{"formula": "Sr2SbCl", "sg": "R-3m", "xc": "PET-OMat-S (machine-learned potential)", "shear modulus (VRH average) [GPa]": 9.06, "E_VRH [GPa]": 23.79, "elastic stiffness coefficient c11 [GPa]": 42.56, "elastic stiffness coefficient c12 [GPa]": 18.34, "elastic stiffness coefficient c13 [GPa]": 13.19, "elastic stiffness coefficient c33 [GPa]": 24.81}
{"formula": "rhombohedral Al5PSb4", "sg": "R3m, no. 160", "xc": "DFT-PBEsol", "shear modulus (VRH average) [GPa]": 30.67, "E_VRH [GPa]": 78.15, "elastic stiffness coefficient c11 [GPa]": 102.7, "elastic stiffness coefficient c12 [GPa]": 36.39, "elastic stiffness coefficient c13 [GPa]": 31.90}
{"formula": "hexagonal PPdY", "sg": "P63/mmc, no. 194", "xc": "WC", "shear modulus (VRH average) [GPa]": 50.60, "E_VRH [GPa]": 133.8, "elastic stiffness coefficient c11 [GPa]": 235.2, "elastic stiffness coefficient c12 [GPa]": 128.9, "elastic stiffness coefficient c13 [GPa]": 78.26, "elastic stiffness coefficient c33 [GPa]": 145.5}
{"formula": "triclinic GaIn3S4Te2", "sg": "P1, no. 1", "xc": "DFT-PBEsol", "shear modulus (VRH average) [GPa]": 11.35, "E_VRH [GPa]": 28.79, "ω_max(Γ) of the simulation cell [cm^-1]": 368.3, "energy of mixing ΔE_mix (reference states: Ga2S2Te and In2S2Te, both in space group Cc) [meV per atom]": 3.719, "Poisson's ratio (Voigt–Reuss–Hill average)": 0.268, "speed of sound (longitudinal, polycrystalline) [km/s]": 2.786}
{"formula": "rhombohedral AgBiCl6Li2", "sg": "R3, no. 146", "xc": "PET-MAD-S 1.6+D3(BJ) (machine-learned potential)", "shear modulus (VRH average) [GPa]": 11.19, "E_VRH [GPa]": 29.65, "elastic stiffness coefficient c11 [GPa]": 47.76, "elastic stiffness coefficient c12 [GPa]": 25.10, "elastic stiffness coefficient c13 [GPa]": 18.76, "elastic stiffness coefficient c33 [GPa]": 37.48}
{"formula": "tetragonal AgBiF4", "sg": "P4/mmm, no. 123", "xc": "SevenNet-l3i5 (machine-learned potential)", "shear modulus (VRH average) [GPa]": 18.52, "E_VRH [GPa]": 50.85, "elastic stiffness coefficient c11 [GPa]": 117.3, "elastic stiffness coefficient c12 [GPa]": 56.47, "elastic stiffness coefficient c13 [GPa]": 43.25, "elastic stiffness coefficient c33 [GPa]": 89.50}
{"formula": "cubic CoGaOsTi", "sg": "F-43m, no. 216", "xc": "DFT-HSE06", "shear modulus (VRH average) [GPa]": 138.6, "E_VRH [GPa]": 348.4, "elastic stiffness coefficient c11 [GPa]": 397.2, "elastic stiffness coefficient c12 [GPa]": 159.2, "elastic stiffness coefficient c44 [GPa]": 153.5, "Poisson's ratio (Voigt–Reuss–Hill average)": 0.257}
{"formula": "Mg5VO6", "sg": "C2/m", "xc": "DFT-PBEsol", "shear modulus (VRH average) [GPa]": 118.8, "E_VRH [GPa]": 287.4, "maximum local spin moment [Bohr magnetons]": 2.287, "Poisson's ratio (Voigt–Reuss–Hill average)": 0.209, "speed of sound (longitudinal, polycrystalline) [km/s]": 9.053, "aggregate shear-wave velocity V_S [km/s]": 5.489}
{"formula": "Ta4CN3", "sg": "Pm", "xc": "MACE-MPA-0 (machine-learned potential)", "shear modulus (VRH average) [GPa]": 92.16, "E_VRH [GPa]": 249.5, "Poisson's ratio (Voigt–Reuss–Hill average)": 0.353, "speed of sound (longitudinal, polycrystalline) [km/s]": 5.466, "aggregate shear-wave velocity V_S [km/s]": 2.602, "Debye temperature from elastic constants [K]": 382.1}
{"formula": "BeZn2SeTe2", "sg": "P63mc", "xc": "MACE-MPA-0 (machine-learned potential)", "shear modulus (VRH average) [GPa]": 24.59, "E_VRH [GPa]": 64.07, "elastic stiffness coefficient c11 [GPa]": 87.97, "elastic stiffness coefficient c12 [GPa]": 39.63, "elastic stiffness coefficient c13 [GPa]": 29.31, "elastic stiffness coefficient c33 [GPa]": 116.1}
{"formula": "monoclinic AuCsKP", "sg": "P21/m, no. 11", "xc": "DFT-PBEsol", "shear modulus (VRH average) [GPa]": 8.85, "E_VRH [GPa]": 23.37, "ω_max(Γ) of the simulation cell [cm^-1]": 310.7, "Poisson's ratio (Voigt–Reuss–Hill average)": 0.321, "speed of sound (longitudinal, polycrystalline) [km/s]": 2.480, "aggregate shear-wave velocity V_S [km/s]": 1.274}
{"formula": "cubic IrW7", "sg": "Pm-3, no. 200", "xc": "PET-MAD-S 1.6 (machine-learned potential)", "shear modulus (VRH average) [GPa]": 123.4, "E_VRH [GPa]": 319.2, "elastic stiffness coefficient c11 [GPa]": 475.9, "elastic stiffness coefficient c12 [GPa]": 147.4, "elastic stiffness coefficient c44 [GPa]": 101.8, "Poisson's ratio (Voigt–Reuss–Hill average)": 0.293}
{"formula": "K2BaO2", "sg": "P-3m1", "xc": "BEEF-vdW", "shear modulus (VRH average) [GPa]": 13.33, "E_VRH [GPa]": 32.90, "elastic stiffness coefficient c11 [GPa]": 63.77, "elastic stiffness coefficient c12 [GPa]": 24.07, "elastic stiffness coefficient c13 [GPa]": 15.46}
{"formula": "orthorhombic LaSe6Y3", "sg": "Fdd2, no. 43", "xc": "PET-OMAD-S (machine-learned potential)", "shear modulus (VRH average) [GPa]": 18.36, "E_VRH [GPa]": 47.08, "ω_max(Γ) of the simulation cell [cm^-1]": 237.9, "energy of mixing ΔE_mix (reference states: La2Se3 and Y2Se3, both in space group Fddd) [meV per atom]": 20.89, "Poisson's ratio (Voigt–Reuss–Hill average)": 0.283, "speed of sound (longitudinal, polycrystalline) [km/s]": 3.483}
{"formula": "rhombohedral GeMgO6Y2", "sg": "R-3, no. 148", "xc": "PET-OMat-S (machine-learned potential)", "shear modulus (VRH average) [GPa]": 68.23, "E_VRH [GPa]": 172.8, "elastic stiffness coefficient c11 [GPa]": 263.3, "elastic stiffness coefficient c12 [GPa]": 108.5, "elastic stiffness coefficient c13 [GPa]": 41.33, "elastic stiffness coefficient c33 [GPa]": 219.3}
{"formula": "orthorhombic Cu3Hf3Mo2Ti3W", "sg": "Imm2, no. 44", "xc": "PET-MAD-S 1.6 (machine-learned potential)", "shear modulus (VRH average) [GPa]": 56.23, "E_VRH [GPa]": 149.3, "ω_max(Γ) of the simulation cell [cm^-1]": 261.2, "energy of mixing ΔE_mix (reference states: HfTiMoCu and HfTiWCu, both in space group F-43m) [meV per atom]": -3.729, "Poisson's ratio (Voigt–Reuss–Hill average)": 0.328, "speed of sound (longitudinal, polycrystalline) [km/s]": 4.533}
{"formula": "Pt8NiAg", "sg": "P2/m", "xc": "PET-OMat-S (machine-learned potential)", "shear modulus (VRH average) [GPa]": 52.44, "E_VRH [GPa]": 145.5, "ω_max(Γ) of the simulation cell [cm^-1]": 212.7, "energy of mixing ΔE_mix (reference states: Pt4Ni and Pt4Ag, both in space group R-3m) [meV per atom]": 29.17, "Poisson's ratio (Voigt–Reuss–Hill average)": 0.387, "speed of sound (longitudinal, polycrystalline) [km/s]": 3.904}
{"formula": "orthorhombic Ca5SSe4", "sg": "Immm, no. 71", "xc": "PET-OMat-S (machine-learned potential)", "shear modulus (VRH average) [GPa]": 33.13, "E_VRH [GPa]": 80.38, "Poisson's ratio (Voigt–Reuss–Hill average)": 0.213, "speed of sound (longitudinal, polycrystalline) [km/s]": 5.083, "aggregate shear-wave velocity V_S [km/s]": 3.069, "Debye temperature from elastic constants [K]": 341.5}
{"formula": "tetragonal GaMg2Sn", "sg": "I4/mmm, no. 139", "xc": "PET-MAD-S 1.6 (machine-learned potential)", "shear modulus (VRH average) [GPa]": 16.01, "E_VRH [GPa]": 43.20, "elastic stiffness coefficient c11 [GPa]": 66.69, "elastic stiffness coefficient c12 [GPa]": 38.30, "elastic stiffness coefficient c13 [GPa]": 31.52, "elastic stiffness coefficient c33 [GPa]": 97.34}
{"formula": "orthorhombic Al4AuRhY2", "sg": "Amm2, no. 38", "xc": "PET-OMAD-S (machine-learned potential)", "shear modulus (VRH average) [GPa]": 50.21, "E_VRH [GPa]": 128.0, "Poisson's ratio (Voigt–Reuss–Hill average)": 0.274, "speed of sound (longitudinal, polycrystalline) [km/s]": 4.976, "aggregate shear-wave velocity V_S [km/s]": 2.775, "Debye temperature from elastic constants [K]": 346.9}
{"formula": "HfTi2Si6", "sg": "C222", "xc": "PET-OMat-S (machine-learned potential)", "shear modulus (VRH average) [GPa]": 87.19, "E_VRH [GPa]": 215.1, "Poisson's ratio (Voigt–Reuss–Hill average)": 0.234, "speed of sound (longitudinal, polycrystalline) [km/s]": 6.768, "aggregate shear-wave velocity V_S [km/s]": 3.990, "Debye temperature from elastic constants [K]": 534.8}
{"formula": "rhombohedral GePd2SiTi2", "sg": "R3m, no. 160", "xc": "SevenNet-l3i5 (machine-learned potential)", "shear modulus (VRH average) [GPa]": 38.18, "E_VRH [GPa]": 104.8, "elastic stiffness coefficient c11 [GPa]": 194.3, "elastic stiffness coefficient c12 [GPa]": 113.8, "elastic stiffness coefficient c13 [GPa]": 107.1, "elastic stiffness coefficient c33 [GPa]": 195.8}
{"formula": "CaTa2O6", "sg": "C2/m", "xc": "DFT-PBEsol", "shear modulus (VRH average) [GPa]": 53.81, "E_VRH [GPa]": 137.7, "Poisson's ratio (Voigt–Reuss–Hill average)": 0.280, "speed of sound (longitudinal, polycrystalline) [km/s]": 5.113, "aggregate shear-wave velocity V_S [km/s]": 2.829}
{"formula": "orthorhombic Hg3STe2", "sg": "Imm2, no. 44", "xc": "PBEsol+D3(BJ)", "shear modulus (VRH average) [GPa]": 12.34, "E_VRH [GPa]": 34.35, "aggregate shear-wave velocity V_S [km/s]": 1.247, "Debye temperature from elastic constants [K]": 133.6}
{"formula": "monoclinic Sb3ScSe2Te4", "sg": "Pm, no. 6", "xc": "rVV10", "shear modulus (VRH average) [GPa]": 18.59, "E_VRH [GPa]": 46.59, "Poisson's ratio (Voigt–Reuss–Hill average)": 0.253}
{"formula": "Hg4S3Se", "sg": "Pmn21", "xc": "DFT-r2SCAN", "shear modulus (VRH average) [GPa]": 13.99, "E_VRH [GPa]": 38.73, "Poisson's ratio (Voigt–Reuss–Hill average)": 0.384, "speed of sound (longitudinal, polycrystalline) [km/s]": 3.142, "aggregate shear-wave velocity V_S [km/s]": 1.362, "Debye temperature from elastic constants [K]": 152.8}
{"formula": "Mg3BN3", "sg": "P4/mmm", "xc": "DFT-PBEsol", "shear modulus (VRH average) [GPa]": 51.62, "E_VRH [GPa]": 135.6, "elastic stiffness coefficient c11 [GPa]": 281.9, "elastic stiffness coefficient c12 [GPa]": 23.31, "elastic stiffness coefficient c13 [GPa]": 51.73}
{"formula": "hexagonal BBa3O3Sb", "sg": "P63/mmc, no. 194", "xc": "PET-OMat-S (machine-learned potential)", "shear modulus (VRH average) [GPa]": 23.40, "E_VRH [GPa]": 58.50, "elastic stiffness coefficient c11 [GPa]": 89.25, "elastic stiffness coefficient c12 [GPa]": 33.35, "elastic stiffness coefficient c13 [GPa]": 20.91, "elastic stiffness coefficient c33 [GPa]": 46.14}
{"formula": "tetragonal Al6HfV", "sg": "P4/mmm, no. 123", "xc": "PET-MAD-S 1.6 (machine-learned potential)", "shear modulus (VRH average) [GPa]": 100.9, "E_VRH [GPa]": 235.5, "elastic stiffness coefficient c11 [GPa]": 233.0, "elastic stiffness coefficient c12 [GPa]": 86.16, "elastic stiffness coefficient c13 [GPa]": 44.38, "elastic stiffness coefficient c33 [GPa]": 246.8}
{"formula": "rhombohedral Ba2Pt3", "sg": "R-3m, no. 166", "xc": "MACE-MPA-0 (machine-learned potential)", "shear modulus (VRH average) [GPa]": 22.97, "E_VRH [GPa]": 61.07, "elastic stiffness coefficient c11 [GPa]": 112.8, "elastic stiffness coefficient c12 [GPa]": 69.26, "elastic stiffness coefficient c13 [GPa]": 34.63, "elastic stiffness coefficient c33 [GPa]": 68.88}
{"formula": "tetragonal Br2HTl", "sg": "I4/mcm, no. 140", "xc": "MACE-MPA-0 (machine-learned potential)", "shear modulus (VRH average) [GPa]": 6.07, "E_VRH [GPa]": 16.09, "elastic stiffness coefficient c11 [GPa]": 24.47, "elastic stiffness coefficient c12 [GPa]": 17.72, "elastic stiffness coefficient c13 [GPa]": 10.48, "elastic stiffness coefficient c33 [GPa]": 17.58}
{"formula": "tetragonal AlMnNi", "sg": "P4/nmm, no. 129", "xc": "PET-OMat-S (machine-learned potential)", "shear modulus (VRH average) [GPa]": 89.43, "E_VRH [GPa]": 229.7, "elastic stiffness coefficient c11 [GPa]": 254.9, "elastic stiffness coefficient c12 [GPa]": 134.2, "elastic stiffness coefficient c13 [GPa]": 150.3, "elastic stiffness coefficient c33 [GPa]": 218.1}